Calculated properties

[MS2] Ga3P2As (Cm): me* = 0.18 m_e
[DFT-PBEsol] NaCl-type calcium monoselenide: me* = 0.38 m_e
[DFT (LDA)] SnSSe (I2_12_12_1, orthorhombic): me* = 0.35 m_e
[LAK] BaSrZr2O6 (Pmma, orthorhombic), 2 + 2 superlattice: me* = 0.54 m_e
[PBE+D3(BJ)] hafnium(IV) chloride (HfCl4) (P2/c, monoclinic): me* = 2.66 m_e
[DFT-PBE] BaCaNCl (R3m, rhombohedral): me* = 0.71 m_e
[mBJ] MgCdZn2O4 (P-4m2), 1 + 1 superlattice: me* = 0.40 m_e
[WC] AlBP2 (P3m1, trigonal): me* = 0.28 m_e